Computed values

Ba3Lu2UO9 [P-3m1, No. 164] was studied in r²SCAN, where its electric field gradient Vzz at Lu equals 0.76 ×10²¹ V/m², its (Vxx − Vyy)/Vzz at the Lu site equals 0.00, its size of the Lu NMR quadrupolar coupling CQ equals 64.1 MHz, its highest Lu NQR frequency equals 13.7 MHz, its electric field gradient Vzz at U equals -1.09 ×10²¹ V/m² and its (Vxx − Vyy)/Vzz at the U site equals 0.00.
Within r²SCAN, Mg2Co5SiB2 [P4/mbm, No. 127] is found to have an electric field gradient Vzz at B of 0.10 ×10²¹ V/m², a (Vxx − Vyy)/Vzz at the B site of 0.02, a size of the B NMR quadrupolar coupling CQ of 0.094 MHz and a highest B NQR frequency of 0.047 MHz.
Within r²SCAN, FeCuZn3 [P21/m] is found to have an electric field gradient Vzz at Fe of 4.23 ×10²¹ V/m², a (Vxx − Vyy)/Vzz at the Fe site of 0.66, an electric field gradient Vzz at Cu of -1.62 ×10²¹ V/m², a (Vxx − Vyy)/Vzz at the Cu site of 0.45, a size of the Cu NMR quadrupolar coupling CQ of 8.60 MHz and a highest Cu NQR frequency of 4.44 MHz.
ScZn2Al [Ama2, No. 40] was studied in r²SCAN, where its electric field gradient Vzz at Sc equals 0.91 ×10²¹ V/m², its (Vxx − Vyy)/Vzz at the Sc site equals 0.71, its size of the Sc NMR quadrupolar coupling CQ equals 4.85 MHz, its highest Sc NQR frequency equals 0.982 MHz, its electric field gradient Vzz at Al equals 2.18 ×10²¹ V/m² and its (Vxx − Vyy)/Vzz at the Al site equals 0.22.